Simulation summary

DD-RSH-CAM predicts that AlBN2 [Pmn21] has a theoretical VBM–CBM gap of 6.51 eV.